DFT results

With HSE06 hybrid DFT, we obtain for a (100)-oriented surface of magnesium cadmium oxide Mg3CdO4 (space group Pmn2_1, orthorhombic) (top layer MgCdO2, then O, from the bulk band edges) a CBM depth below vacuum of 2.88 eV.
With HSE06 hybrid DFT, we obtain for Ca2NI (0001) (space group P6_3/mmc, hexagonal) (top layer a half layer of I, then Ca, from the bulk band edges) a CBM depth below vacuum of 2.84 eV.
Calculations on potassium dodecafluoro-closo-dodecaborate (110) (space group C2/c, monoclinic) (top layer 2 F (out of 3 F), then a half layer of K, F (out of 3 F) and 2 B, from the bulk band edges) with HSE06 hybrid DFT yield a CBM depth below vacuum of 3.14 eV.
With HSE06 hybrid DFT, we obtain for glycine silver nitrate (100) (space group P2_1/c, monoclinic) (top layer H (out of CH2), then H, H, C, N, O, CH (out of CH2) and H, from the bulk band edges) a CBM depth below vacuum of 1.41 eV.
Calculations on the (101) surface of CdZnSn2As4 (space group I-4) (ending in half a plane of As over Zn, As and Sn, from the bulk band edges) with r²SCAN+rVV10 yield a CBM depth below vacuum of 4.61 eV.
With HSE06 hybrid DFT, we obtain for the (111) surface of Ba2MgTeO6 (space group Fm-3m) (ending in half a plane of Mg over BaO3, from the bulk band edges) a CBM depth below vacuum of 1.12 eV.
Calculations on the (10-14) surface of CaMn(BO3)2 (space group R-3) (ending in O over O and B, from the bulk band edges) with HSE06 hybrid DFT yield a CBM depth below vacuum of 4.54 eV.
Calculations on C4H14Br4N2Pb (-111) (space group P-1, triclinic) (top layer Br, then HBr, from the bulk band edges) with r²SCAN+rVV10 yield a CBM depth below vacuum of 3.17 eV.
Calculations on hafnium trisulfide (10-1) (space group P2_1/m, monoclinic) (top layer S, then 2 S, from the bulk band edges) with HSE06 hybrid DFT yield a CBM depth below vacuum of 4.32 eV.
Calculations on the (11-20) surface of CoAuS2 (space group R-3m) (ending in CoAuS2 over CoAuS2, from the bulk band edges) with HSE06 hybrid DFT yield a CBM depth below vacuum of 4.62 eV.
With HSE06 hybrid DFT, we obtain for a (112)-oriented surface of lanthanum chromium nitride La3CrN5 (space group I4/mcm, tetragonal) (top layer a half layer of La, then N, from the bulk band edges) a CBM depth below vacuum of 1.00 eV.
With HSE06 hybrid DFT, we obtain for a (10-11)-oriented surface of strontium magnesium copper phosphide Sr3Mg2Cu2P4 (space group P-3m1, trigonal) (top layer Cu, then P, Sr, Mg and P, from the bulk band edges) a CBM depth below vacuum of 2.39 eV.